Calculated properties

Within rev-vdW-DF2, orthorhombic ZnPd2Al4 intermetallic (Cmmm) is found to have a volume per atom of 15.7 Å³/atom.